Computed values

DFT (r2SCAN) run on trigonal LaAlCN₂O₂ (P3m1, trigonal) (remark: doubtful) finished: hole effective mass (harmonic mean over directions) = 1.619 m0
GLLB-SC run on tetragonal ordered CdS₀.₂₅Se₀.₅Te₀.₂₅ (P4̄m2, tetragonal) finished: hole effective mass (harmonic mean over directions) = 0.258 m0
mBEEF run on tetragonal CsK₄CuO₂Se (P4/mmm, tetragonal) (remark: doubtful) finished: hole effective mass (harmonic mean over directions) = 3.974 m0
DFT (r2SCAN) run on rhombohedral ordered CaCd₀.₅Zn₀.₅Se₂ (R3m, rhombohedral) finished: hole effective mass (harmonic mean over directions) = 0.538 m0
TASK run on trigonal Sc₃InAl₂N₆ (P3̄m1, trigonal) finished: hole effective mass (harmonic mean over directions) = 0.666 m0
DFT-PBEsol run on orthorhombic YIn₂AlN₄ (Pmm2, orthorhombic) finished: hole effective mass (harmonic mean over directions) = 1.789 m0, G_VRH = 47.96 GPa, Hill-averaged Young's modulus = 128.7 GPa, highest zone-center phonon frequency of the computed cell = 676.7 1/cm, ν_H = 0.342, longitudinal sound velocity v_l (polycrystalline) = 5.894 km s⁻¹
DFT (LDA) run on monoclinic Cs₂KIn₂I₅ (C2/m, monoclinic) finished: hole effective mass (harmonic mean over directions) = 1.685 m0, G_VRH = 6.30 GPa, Hill-averaged Young's modulus = 16.71 GPa, highest zone-center phonon frequency of the computed cell = 120.5 1/cm, ΔH_mix relative to Cs₃In₂I₅ (C2/m) and K₃In₂I₅ (C2/m) = 2.663 meV atom⁻¹, ν_H = 0.327
DFT-PBEsol run on Ba2Te2SeS (P1) (remark: doubtful: the gap is so narrow that the bands may be inverted) finished: hole effective mass (harmonic mean over directions) = 0.923 m0
DFT-PBEsol run on trigonal HfTi₂GeC₄ (P3m1, trigonal) (remark: doubtful) finished: hole effective mass (harmonic mean over directions) = 0.987 m0
r²SCAN+rVV10 run on monoclinic ordered CsNa₀.₅Li₀.₅ZnO₂ (Cm, monoclinic) (remark: doubtful) finished: hole effective mass (harmonic mean over directions) = 1.542 m0
SCAN+rVV10 run on orthorhombic SrPbO₂ (Pmc2₁, orthorhombic) finished: hole effective mass (harmonic mean over directions) = 0.372 m0
DFT (r2SCAN) run on tetragonal KBa₂SbO (P4/mmm, tetragonal) finished: hole effective mass (harmonic mean over directions) = 0.233 m0
GFN1-xTB (tight binding) run on hexagonal Ge₃PbC₄ (P6̄m2, hexagonal) (remark: doubtful: it relaxed to a cell whose proportions differ from the given one's by over 8%) finished: hole effective mass (harmonic mean over directions) = 0.406 m0
DFT-PBEsol run on tetragonal Ag₂InBS₄ (I4̄, tetragonal) finished: hole effective mass (harmonic mean over directions) = 0.708 m0, G_VRH = 19.87 GPa, Hill-averaged Young's modulus = 55.00 GPa, C11 = 100.8 GPa, C12 = 68.76 GPa
r²SCAN+D3(BJ)-ATM run on orthorhombic BaScAgTeSe₂ (Cmc2₁, orthorhombic) finished: hole effective mass (harmonic mean over directions) = 0.503 m0, ΔH_mix relative to BaScAgSe₃ (Cmcm) and BaScAgTe₃ (Cmcm) = 5.037 meV atom⁻¹
DFT (LDA) run on Cd2BeS2Te (I-4m2) finished: hole effective mass (harmonic mean over directions) = 0.428 m0